Computed values

Compound  Symmetry  Functional  Pressure coefficient dω/dp of the highest optical phonon [cm-1/GPa]  −∂ln ν/∂ln V for the topmost phonon mode  Lowest mode Grüneisen parameter γ<sub>i</sub>, excluding modes below 50 cm-1  Bulk modulus (K) [GPa]  expt.
BiGeSbO6  P312  r²SCAN  4.6  1.01  0.0  153  -
HfGa2  I41/amd  r²SCAN  3.0  1.58  1.5  115  -
AuSn  P2<sub>1</sub>/m  r²SCAN  4.1  2.30  2.1  76  -
BaGa<sub>4</sub>O<sub>7</sub>  P6<sub>3</sub>/m  r²SCAN  9.5  1.75  -0.33  150  -
calcite calcium carbonate  -  r²SCAN  5.8  0.32  -4.8  79  bulk modulus = 71 GPa (calcite)
Hf<sub>2</sub>(CN<sub>2</sub>)N<sub>2</sub>  P-3m1  r²SCAN  5.9  0.50  -0.25  179  -
MnFeB<sub>2</sub>  Amm2  r²SCAN  3.3  0.99  0.99  238  -
ordered Ga<sub>0.5</sub>Al<sub>1.5</sub>O<sub>3</sub>  P-1  r²SCAN  4.4  1.07  -0.6  198  -